W2O3I4 (C2/m) / SCAN+rVV10 / formation energy: -1.26 eV per atom